Computed values

rock-salt LuBi (space group Fm-3m), (001) surface, 12.5 Å film
functional: DFT-PBE
surface energy: 0.5 J/m²

monoclinic ClHg₂P₃(0 0 1) slab (space group C2/c, No. 15), 3.7 Å thin film
functional: DFT-PBEsol
surface energy: 0.4 J/m²

tetragonal AsBaFZn(1 0 0) slab (space group P4/nmm, No. 129), 6.3 Å thin film
functional: DFT-PBE
remark: doubtful: it includes the strain energy of another functional's geometry
surface energy: 0.6 J/m²

tetragonal Al₂CoRh(1 1 0) slab (space group P4/mmm, No. 123), 6.2 Å thin film
functional: r2SCAN+rVV10
remark: doubtful: it includes the strain energy of another functional's geometry
surface energy: 2.4 J/m²

TaWMo (space group Fmm2), (100) surface, 8.0 Å film
functional: PET-MAD-S 1.6 (machine-learned potential)
surface energy: 3.6 J/m²

ferroelectric NNaO₂(0 1 0) slab, 8.1 Å thin film
functional: DFT-PBEsol
surface energy: 0.4 J/m²

Sb2STe2 (space group C2/m), (010) surface, 6.2 Å film
functional: PET-MAD-S 1.6+D3(BJ) (machine-learned potential)
surface energy: 0.5 J/m²

trigonal C₂MoSi(112̄0) slab (space group P3m1, No. 156), 6.2 Å thin film
functional: r2SCAN+rVV10
remark: doubtful: it includes the strain energy of another functional's geometry
surface energy: 2.2 J/m²